Simulation summary

- reaction Ir(EtCp)(chd)(g) + 3/2 HCHO(g) → Ir(s) + C6H6(g) + 7/2 C2H4(g) + 3/2 CO(g), chd: 1,3-cyclohexadiene: ωB97M(2) with measured sublimation enthalpies (remark: the same calculation in ωB97M-V missed its lab check) reaction enthalpy ΔH at T = 298 K 1.60 eV
- overall reaction TaI$_{5}$(g) + (13/4) SiH$_{4}$(g) = TaSi$_{2}$(s) + (5/4) SiI$_{4}$(g) + (13/2) H$_{2}$(g): ωB97M-V with measured sublimation enthalpies and rev-vdW-DF2's formation energy of the solid (remark: this method missed its lab check) reaction enthalpy ΔH at T = 298 K -2.52 eV
- reaction Mo((CH3)3CN)2Cl2(g) + 2 SiH(CH3)3(g) → Mo(s) + 2 SiCl(CH3)3(g) + 2 CH3C(CH2)CH3(g) + 2 H2(g) + N2(g): ωB97M-V with measured sublimation enthalpies (remark: this method missed its lab check) reaction enthalpy ΔH at T = 298 K -1.32 eV
- reaction Rh(hfac)(CO)2(g) + Zn(C2H5)2(g) → Rh(s) + Zn(C2H5)(hfac)(g) + 1/2 C2H4(g) + 1/2 C2H6(g) + 2 CO(g), hfac: hexafluoroacetylacetonate: ωB97M(2) with measured sublimation enthalpies (remark: the same calculation in ωB97M-V missed its lab check) reaction enthalpy ΔH at T = 298 K -0.21 eV
- reaction Ru(tmm)(CO)3(g) + H2(g) → Ru(s) + 2 C2H4(g) + 3 CO(g), tmm: trimethylenemethane: ωB97M-V with measured sublimation enthalpies (remark: this method missed its lab check) reaction enthalpy ΔH at T = 298 K 1.15 eV
- reaction MoO2Br2(g) + 5 SiH2I2(g) → MoSi2(s) + SiBr2(g) + 2 SiO(g) + 5 H2(g) + 5 I2(g): ωB97M-V with measured sublimation enthalpies and rev-vdW-DF2's formation energy of the solid (remark: this method missed its lab check) reaction enthalpy ΔH at T = 298 K 6.94 eV
- reaction Ru(tmm)(CO)3(g) + 1/2 Si2H6(g) → RuSi(s) + 2 C2H4(g) + 3 CO(g) + 1/2 H2(g), tmm: trimethylenemethane: ωB97M(2) with measured sublimation enthalpies and rev-vdW-DF2's formation energy of the solid (remark: the same calculation in ωB97M-V missed its lab check) reaction enthalpy ΔH at T = 298 K 0.64 eV
- reaction Nb(CH$_{3}$O)$_{5}$(g) + 2/3 Si$_{3}$H$_{8}$(g) → NbSi$_{2}$(s) + 5 CO(g) + 61/6 H$_{2}$(g): ωB97M-V with measured sublimation enthalpies and rev-vdW-DF2's formation energy of the solid (remark: this method missed its lab check) reaction enthalpy ΔH at T = 298 K 5.49 eV
- reaction Ir(acac)3(g) + 5 AlH(CH3)2(g) → IrAl(s) + 4 AlH2(CH3)(g) + 3 CH2CCHCCH(g) + 6 CO(g) + 12 H2(g), acac: acetylacetonate: ωB97M(2) with measured sublimation enthalpies and rev-vdW-DF2's formation energy of the solid (remark: the same calculation in ωB97M-V missed its lab check) reaction enthalpy ΔH at T = 298 K 19.71 eV
- reaction Ni(dmap)2(g) + 3 SiH2Cl2(g) → NiSi2(s) + CH3N(CH3)CH2C(CH3)O(g) + CH3NCH2(g) + SiCl2(g) + 3/2 C2H2(g) + 5/2 H2(g) + 4 HCl(g) + H2O(g), dmap: 1-dimethylamino-2-propoxide: CCSD(T) with measured sublimation enthalpies and rev-vdW-DF2's formation energy of the solid reaction enthalpy ΔH at T = 298 K 8.27 eV
- the reaction Rh(C2H4)2Cp(g) + Al(CH3)3(g) + 20/17 H2(g) → RhAl(s) + 19/17 CpH(g) + 2 C2H4(g) + 41/17 CH4(g): ωB97M-V with measured sublimation enthalpies and rev-vdW-DF2's formation energy of the solid (remark: this method missed its lab check) reaction enthalpy ΔH at T = 298 K -3.41 eV
- reaction Ni(CH2CHCH2)2(g) → Ni(s) + 3 C2H2(g) + 2 H2(g): CCSD(T) with measured sublimation enthalpies reaction enthalpy ΔH at T = 298 K 5.37 eV
- the reaction Co(iPr-dad)2(g) + 2/3 Si3H8(g) → CoSi2(s) + 8/3 CH3CCH(g) + 2 CH3CN(g) + C2H4(g) + 2 HCN(g) + 22/3 H2(g), iPr-dad: 1,4-diisopropyl-1,4-diazabutadiene: ωB97M-V with measured sublimation enthalpies and rev-vdW-DF2's formation energy of the solid (remark: this method missed its lab check) reaction enthalpy ΔH at T = 298 K 8.46 eV
- reaction Ti(N(CH3)2)2Cl2(g) + 7 AlH3(N(CH3)3)(g) → Al3Ti(s) + 2 AlH2(N(CH3)2)(g) + 2 AlH2Cl(g) + 7 N(CH3)3(g) + 13/2 H2(g): ωB97M-V with measured sublimation enthalpies and rev-vdW-DF2's formation energy of the solid (remark: this method missed its lab check) reaction enthalpy ΔH at T = 298 K 2.49 eV